Task: estimate the r²SCAN result for HfNi12Ga3 (P4/mmm).
Answer: n(Hf 5d) per atom summed over filled states 3.3, Hf 5d-band center vs. EF (occupied states) -3.23 eV, n(Ni 3d) per atom summed over filled states 8.8, Ni 3d-band center vs. EF (occupied states) -1.98 eV, n(Ga 4s) per atom summed over filled states 1.3 and Ga 4s-band center vs. EF (occupied states) -7.41 eV

Q: What does r²SCAN give for Sc8C3As2 (C2/m)?
A: The n(Sc 3d) per atom summed over filled states is 1.8, the Sc 3d-band center vs. EF (occupied states) is -2.21 eV, the n(C 2p) per atom summed over filled states is 3.5, the C 2p-band center vs. EF (occupied states) is -2.70 eV, the n(As 4s) per atom summed over filled states is 1.6 and the As 4s-band center vs. EF (occupied states) is -11.32 eV.

Task: estimate the r²SCAN+rVV10 result for kurnakovite (MgB3O3(OH)5·5H2O).
Answer: n(H 1s) per atom summed over filled states 0.4, normalized first moment of the occupied H 1s projected density of states about the VBM -6.58 eV, n(B 2p) per atom summed over filled states 1.1, normalized first moment of the occupied B 2p projected density of states about the VBM -5.26 eV, n(O 2p) per atom summed over filled states 5.0 and normalized first moment of the occupied O 2p projected density of states about the VBM -3.39 eV

Task: estimate the r²SCAN result for Sc5IrPt2In2 (P4/mbm).
Answer: n(In 5s) per atom summed over filled states 1.3, In 5s-band center vs. EF (occupied states) -5.65 eV, n(In 5p) per atom summed over filled states 2.5 and In 5p-band center vs. EF (occupied states) -2.55 eV

Q: What does r²SCAN give for TiPd15Sn4 (P4/mmm)?
A: The n(Ti 3d) per atom summed over filled states is 2.6, the Ti 3d-band center vs. EF (occupied states) is -2.64 eV, the n(Pd 4d) per atom summed over filled states is 9.3, the Pd 4d-band center vs. EF (occupied states) is -2.97 eV, the n(Sn 5s) per atom summed over filled states is 1.4 and the Sn 5s-band center vs. EF (occupied states) is -7.70 eV.

Task: estimate the r²SCAN result for Pd3Cu2Au8 (P2/m).
Answer: n(Pd 4d) per atom summed over filled states 9.4, Pd 4d-band center vs. EF (occupied states) -2.17 eV, n(Cu 3d) per atom summed over filled states 9.8, Cu 3d-band center vs. EF (occupied states) -2.46 eV, n(Au 5d) per atom summed over filled states 9.8 and Au 5d-band center vs. EF (occupied states) -4.24 eV

Q: What does r²SCAN+rVV10 give for C8H4N16O2 (P2_1/c)?
A: The n(C 2p) per atom summed over filled states is 2.1, the normalized first moment of the occupied C 2p projected density of states about the VBM is -6.49 eV, the n(H 1s) per atom summed over filled states is 0.6, the normalized first moment of the occupied H 1s projected density of states about the VBM is -7.27 eV, the n(O 2p) per atom summed over filled states is 3.8 and the normalized first moment of the occupied O 2p projected density of states about the VBM is -6.28 eV.

Q: What does r²SCAN+rVV10 give for BaCuScTe3 (Cmcm)?
A: The n(Te 5s) per atom summed over filled states is 1.8, the normalized first moment of the occupied Te 5s projected density of states about the VBM is -11.25 eV, the n(Te 5p) per atom summed over filled states is 5.0 and the normalized first moment of the occupied Te 5p projected density of states about the VBM is -2.88 eV.

Task: estimate the r²SCAN result for Sr2CuIn3 (Fmmm).
Answer: n(Cu 3d) per atom summed over filled states 9.8, Cu 3d-band center vs. EF (occupied states) -2.55 eV, n(In 5s) per atom summed over filled states 1.4, In 5s-band center vs. EF (occupied states) -5.44 eV, n(In 5p) per atom summed over filled states 2.6 and In 5p-band center vs. EF (occupied states) -1.78 eV

Q: What does r²SCAN give for V4WPt5 (P4/mmm)?
A: The n(V 3d) per atom summed over filled states is 3.9, the V 3d-band center vs. EF (occupied states) is -1.77 eV, the n(W 5d) per atom summed over filled states is 5.0, the W 5d-band center vs. EF (occupied states) is -3.34 eV, the n(Pt 5d) per atom summed over filled states is 8.8 and the Pt 5d-band center vs. EF (occupied states) is -4.35 eV.

Q: What does r²SCAN give for SrPdAuGa2 (I-4m2)?
A: The n(Pd 4d) per atom summed over filled states is 9.4, the Pd 4d-band center vs. EF (occupied states) is -3.09 eV, the n(Au 5d) per atom summed over filled states is 9.6, the Au 5d-band center vs. EF (occupied states) is -5.11 eV, the n(Ga 4s) per atom summed over filled states is 1.3 and the Ga 4s-band center vs. EF (occupied states) is -6.54 eV.

Q: What does r²SCAN+rVV10 give for Eu(NH3)2Cl2 (C2/m)?
A: The n(Eu 5d) per atom summed over filled states is 0.8, the normalized first moment of the occupied Eu 5d projected density of states about the VBM is -5.70 eV, the n(Eu 4f) per atom summed over filled states is 7.0, the normalized first moment of the occupied Eu 4f projected density of states about the VBM is -0.10 eV, the n(N 2p) per atom summed over filled states is 4.3 and the normalized first moment of the occupied N 2p projected density of states about the VBM is -8.25 eV.

Q: What does r²SCAN give for YRh4In (F-43m)?
A: The n(Y 4d) per atom summed over filled states is 2.1, the Y 4d-band center vs. EF (occupied states) is -2.45 eV, the n(Rh 4d) per atom summed over filled states is 8.3, the Rh 4d-band center vs. EF (occupied states) is -2.46 eV, the n(In 5s) per atom summed over filled states is 1.1 and the In 5s-band center vs. EF (occupied states) is -6.27 eV.

Task: estimate the r²SCAN+U result for Mg6MnCrO8 (P4/mmm).
Answer: n(Mn 3d) per atom summed over filled states 5.2, Mn 3d-band center vs. EF (occupied states) -5.91 eV, n(Cr 3d) per atom summed over filled states 4.5, Cr 3d-band center vs. EF (occupied states) -3.66 eV, n(O 2p) per atom summed over filled states 5.4 and O 2p-band center vs. EF (occupied states) -7.24 eV

Task: estimate the r²SCAN+rVV10 result for C8H7BrClNO (P21/c).
Answer: n(N 2p) per atom summed over filled states 3.7, normalized first moment of the occupied N 2p projected density of states about the VBM -5.94 eV, n(Br 4p) per atom summed over filled states 5.0, normalized first moment of the occupied Br 4p projected density of states about the VBM -2.00 eV, n(Cl 3p) per atom summed over filled states 5.1 and normalized first moment of the occupied Cl 3p projected density of states about the VBM -3.24 eV

Task: estimate the r²SCAN+rVV10 result for C15H12AgF3N4O3S (P-1).
Answer: n(Ag 4d) per atom summed over filled states 9.8, normalized first moment of the occupied Ag 4d projected density of states about the VBM -1.86 eV, n(C 2p) per atom summed over filled states 2.7, normalized first moment of the occupied C 2p projected density of states about the VBM -5.29 eV, n(O 2p) per atom summed over filled states 4.8 and normalized first moment of the occupied O 2p projected density of states about the VBM -3.87 eV

Task: estimate the r²SCAN result for Tl3Cd2SbO6 (C2/m).
Answer: n(Tl 6s) per atom summed over filled states 1.6, normalized first moment of the occupied Tl 6s projected density of states about the VBM -3.90 eV, n(Tl 6p) per atom summed over filled states 0.8, normalized first moment of the occupied Tl 6p projected density of states about the VBM -3.86 eV, n(Cd 4d) per atom summed over filled states 9.9 and normalized first moment of the occupied Cd 4d projected density of states about the VBM -6.99 eV

Task: estimate the r²SCAN+rVV10 result for TlGdSe4 (P4/nbm).
Answer: n(Tl 6s) per atom summed over filled states 1.9, normalized first moment of the occupied Tl 6s projected density of states about the VBM -4.90 eV, n(Tl 6p) per atom summed over filled states 0.9, n(Gd 5d) per atom summed over filled states 1.9, n(Gd 4f) per atom summed over filled states 7.1 and normalized first moment of the occupied Gd 4f projected density of states about the VBM -5.29 eV

Task: estimate the r²SCAN+rVV10 result for K4PbSi2Se6 (C2).
Answer: n(Se 4p) per atom summed over filled states 4.8 and normalized first moment of the occupied Se 4p projected density of states about the VBM -1.81 eV

Task: estimate the r²SCAN+U result for NiTcO5 (C2/c).
Answer: n(Ni 3d) per atom summed over filled states 8.1, normalized first moment of the occupied Ni 3d projected density of states about the VBM -3.33 eV, n(Tc 4d) per atom summed over filled states 4.2, normalized first moment of the occupied Tc 4d projected density of states about the VBM -6.18 eV, n(O 2p) per atom summed over filled states 4.7 and normalized first moment of the occupied O 2p projected density of states about the VBM -3.68 eV

Q: What does r²SCAN give for YPd7Cu5 (Imm2)?
A: The n(Y 4d) per atom summed over filled states is 1.8, the Y 4d-band center vs. EF (occupied states) is -2.96 eV, the n(Pd 4d) per atom summed over filled states is 9.4, the Pd 4d-band center vs. EF (occupied states) is -2.62 eV, the n(Cu 3d) per atom summed over filled states is 9.8 and the Cu 3d-band center vs. EF (occupied states) is -2.55 eV.

Q: What does r²SCAN+rVV10 give for IrO2H5Cl6 (C2/c)?
A: The n(Ir 5d) per atom summed over filled states is 6.9, the normalized first moment of the occupied Ir 5d projected density of states about the VBM is -3.84 eV, the n(O 2p) per atom summed over filled states is 5.0, the normalized first moment of the occupied O 2p projected density of states about the VBM is -5.66 eV, the n(H 1s) per atom summed over filled states is 0.4 and the normalized first moment of the occupied H 1s projected density of states about the VBM is -8.48 eV.

Task: estimate the r²SCAN result for Mg11Rh4In9 (Cmmm).
Answer: n(Rh 4d) per atom summed over filled states 8.8, Rh 4d-band center vs. EF (occupied states) -2.21 eV, n(In 5s) per atom summed over filled states 1.4, In 5s-band center vs. EF (occupied states) -5.66 eV, n(In 5p) per atom summed over filled states 2.7 and In 5p-band center vs. EF (occupied states) -3.05 eV

Q: What does r²SCAN give for Ni2RuGa3 (P4/mmm)?
A: The n(Ga 4p) per atom summed over filled states is 2.3 and the Ga 4p-band center vs. EF (occupied states) is -4.64 eV.